First-principles data

One impact of a neutral 25 eV Ar atom on F-terminated Si(100)-(2×1) (one F per dimer atom) (incident along the normal, on a line that passes 1.28 Å from F 1.5 Å above the top and 1.26 Å from Si at the top, slab at 0 K) was studied in PBEsol on r2SCAN geometries (remark: not checked against measurements; one trajectory, not a mean), where its lasting energy change (of the relaxed slab and whatever left it, at rest, over the untouched slab and the free projectile) equals 1.92 eV.